Y2RhZn [P4/mmm]
functional: PBE
density of states within about 0.4 eV of the Fermi level: 0.692 states/eV per atom

Laves phase KBi2
functional: SCAN
remark: doubtful: the k-mesh, or the interpolation on it, may be too coarse
density of states within about 0.4 eV of the Fermi level: 0.268 states/eV per atom

Ruddlesden–Popper Sr3V2O7
functional: r2SCAN
remark: doubtful: the average over energy may be far from the value at the Fermi level itself, and can even change the other way
density of states within about 0.4 eV of the Fermi level: 0.305 states/eV per atom

PdCuIn4 [I422]
functional: r2SCAN
density of states within about 0.4 eV of the Fermi level: 0.392 states/eV per atom